Compound & System & Functional & Remark & Result \\
\hline
Si dangling bond (backed by three O) near the interface of nitrided SiO2 on Si0.75Ge0.25(110) strained to Si & 6.1 Å deep in a-SiO$_2$, measured from interface 1 & HSE06 & one site in one model; one charge is only metastable; this method missed its lab check & transition level above valence band of Si0.75Ge0.25 (0/-1) 1.84 eV; transition level below conduction band of Si0.75Ge0.25 (0/-1) -0.94 eV; transition level above valence band of amorphous SiO2 (0/-1) 5.68 eV; transition level below conduction band of amorphous SiO2 (0/-1) 1.79 eV \\
a Si vacancy with added 2 H near the interface of HfO2/SiO2 on Si0.75Ge0.25(001) strained to Si & 3.1 Å into the Si0.75Ge0.25 from interface 1, the upper (001) face of Si0.75Ge0.25 against SiO2 & HSE06 & one site in one model; this method missed its lab check & transition level above valence band of Si0.75Ge0.25 (0/-1) 0.72 eV \\
V_Si near the interface of Si$_{0.75}$Ge$_{0.25}$ grown pseudomorphically on Si(001) & Si$_{0.75}$Ge$_{0.25}$ side of interface 1, depth 2.1 Å, 4 Si first neighbours & r²SCAN & one site in one model; a nearby site is lower; a lower state of another sort isn't counted; the same calculation in HSE06 missed its lab check & transition level above valence band of Si0.75Ge0.25 (0/-1) 0.33 eV \\